Within HSE06, a Na_Ga center in cubic gallium monoarsenide (minimum-energy configuration at every charge state) (remark: the spin is unsure) is found to have a transition level above valence band (0/-1) of 0.21 eV, a pressure coefficient of the transition level's height above the valence band (0/-1) of -7 meV/GPa and a pressure coefficient of the transition level's depth below the conduction band (0/-1) of 124 meV/GPa.